Calculated properties

When Pt2Re2Se5Te3 in P3m1 is calculated with r2SCAN+D3(BJ) (remark: doubtful: it includes the strain energy of another functional's geometry), the ΔH$_{f}$ is 0.01 eV atom⁻¹.
We ran SevenNet-l3i5 (machine-learned potential) on TiPtO$_{4}$ in P2/m and found that its ΔH$_{f}$ is -1.74 eV atom⁻¹.
We ran r²SCAN on HfSn$_{2}$SiO$_{8}$ in Pmmm and found that its ΔH$_{f}$ is -2.48 eV atom⁻¹.
We ran GGA-PBEsol on RhCo$_{2}$Cu$_{2}$Al in Imm2 and found that its ΔH$_{f}$ is 0.02 eV atom⁻¹.
We ran HSE06+D3(BJ) on Nb4Se3S5 in P3m1 (remark: doubtful: it includes the strain energy of another functional's geometry) and found that its ΔH$_{f}$ is -1.09 eV atom⁻¹.
When TlGaAl$_{3}$O$_{8}$ in Cm is calculated with DFT-LDA (remark: doubtful: it includes the strain energy of another functional's geometry), the ΔH$_{f}$ is -2.52 eV atom⁻¹.
When Na$_{2}$LiCa$_{6}$N$_{3}$Se$_{3}$ in C2/m is calculated with PBEsol+D3 (remark: doubtful: it includes the strain energy of another functional's geometry), the ΔH$_{f}$ is -1.40 eV atom⁻¹.
We ran rMS-RPBEl on TaNbCo3Ni3 in Amm2 (remark: doubtful: it includes the strain energy of another functional's geometry) and found that its ΔH$_{f}$ is -0.27 eV atom⁻¹.
We ran MACE-MPA-0 (machine-learned potential) on Ru$_{7}$GeSi$_{6}$ in P4/mmm and found that its ΔH$_{f}$ is -0.58 eV atom⁻¹.
We ran r²SCAN on Sn2Ge2SSe3 in Cmmm and found that its ΔH$_{f}$ is -0.24 eV atom⁻¹.
When CuGa$_{2}$PS$_{2}$ in I$\bar{4}$m2 is calculated with TM, the ΔH$_{f}$ is -0.48 eV atom⁻¹.
When CH$_{3}$SnNO in Pnma is calculated with r2SCAN+rVV10, the ΔH$_{f}$ is -0.15 eV atom⁻¹.
When YGaS$_{3}$ in Pnma is calculated with TPSS (remark: doubtful: it includes the strain energy of another functional's geometry), the ΔH$_{f}$ is -1.37 eV atom⁻¹.
We ran MS0 on TaTi$_{5}$ in P6/mmm and found that its ΔH$_{f}$ is 0.05 eV atom⁻¹.
We ran HSE on YPb$_{2}$ in I4$_{1}$/amd and found that its ΔH$_{f}$ is -0.23 eV atom⁻¹. When YPb2 (phase not stated) is measured, the formation enthalpy is -111.7 kJ/mol (direct isoperibol calorimetry).
When TaNb$_{2}$Mo$_{8}$ in C2/m is calculated with HSE, the ΔH$_{f}$ is -0.12 eV atom⁻¹.